{"compound": "bare W(110)", "system": "reaction Hf(NMe2)4 → Hf(NMe2)3* + NMe2* (Hf(NMe2)4 = tetrakis(dimethylamido)hafnium) at a full inhibitor layer of phenol (bound by phenol → C6H5O* + ½ H2; 2.7 per nm²), 1.48 nm² cell", "method": "r2SCAN+rVV10", "partial charge of the reacting W atom at the transition state from Bader analysis [e]": 0.37, "partial charge of the reacting Hf atom at the transition state from Bader analysis [e]": 2.45, "partial charge of the reacting N atom at the transition state from Bader analysis [e]": -1.17}